{"formula": "orthorhombic SnPdCu₂", "sg": "No. 31", "case": "neutral Pd-on-Sn antisite (PdSn), 32-atom cell, from the pure elements", "xc": "hybrid DFT (HSE06)", "remark": "doubtful: it includes the strain energy of another functional's geometry", "energy of formation [eV]": 0.3}
{"formula": "Cd2HgS3", "sg": "P3m1", "xc": "DFT (r2SCAN)", "volume [Å³ per atom]": 26}